First-principles data

When AcPaO4 in Pmmn is calculated with HSE06 hybrid DFT, the theoretical band gap is 4.55 eV.
We ran HSE06 hybrid DFT on AlPO4 in Fddd and found that its theoretical band gap is 7.42 eV. When AlPO4 (phase not stated) is measured, the optical gap is 8.1 eV.
When Ca2UOs2 in P4/mbm is calculated with r2SCAN meta-GGA, the theoretical band gap is 0.00 eV.
We ran r2SCAN meta-GGA on Cu2MgCo3O8 in R-3m and found that its theoretical band gap is 0.00 eV.